Task: estimate the GGA-PBEsol result for Sc3InAl2N6 (P3m1) (8 GPa).
Answer: change in cell volume -3.354 %